Computed values

According to hybrid DFT (HSE06), ordered Cd0.5Zn0.5S (space group Pmc21) has a calculated VBM–CBM gap of 2.6 eV.